Computed values

- initially bare α-MoO3(010), after adsorbing 7.0 HBr per nm², removal of one surface atom as H2O(g), 1.29 nm² cell: RPBE//r2SCAN+rVV10 (remark: not checked against measurements; a rebuilt layer, which a real surface needn't reach; an upper bound; the slab may be too thin) removal energy of the most easily removed site found, with surface species providing any ligands 0.11 eV